U4Al2C3 (P4/mmm) by DFT-PBE => computed bandgap 0.0 eV
magnesium fluoroborate (P-3m1, no. 164) by r2SCAN+rVV10 => computed monolayer E_g,dir − E_g 0.00 eV, monolayer ionization potential 10.32 eV, vacuum-level shift from one side of a freestanding layer to the other 0.00 eV, computed E_g(monolayer) − E_g(bulk) 0.27 eV, net magnetic moment per unit area of a freestanding monolayer 0 μB per nm²
BaN2Th (P63/mmc, no. 194) by r2SCANh => total magnetic moment per atom 0.0 Bohr magnetons per atom
Br8Mn3 (C2/m, no. 12) by r2SCAN+rVV10 => mass per unit volume 4.49 g cm⁻³, energy relative to the most stable decomposition products 23 meV per atom, energy of cohesion 3.02 eV/atom, DOS at the Fermi level 0.36 per eV per atom
FeO6RbSi2 (P1, no. 1) by r2SCAN+U => computed min. direct gap 3.65 eV
SrZn2Sb2 (P-3m1) by DFT-r2SCAN => mass per unit volume 5.63 g cm⁻³, energy relative to the most stable decomposition products -42 meV per atom, energy of cohesion 2.57 eV/atom
K2MnS2 (Ibam, no. 72) by DFT-r2SCAN => formation energy from the elements -1.4 eV/atom
NiPt3 (I4/mmm) by DFT-PBEsol => mass per unit volume 19.11 g cm⁻³, DOS at the Fermi level 1.85 per eV per atom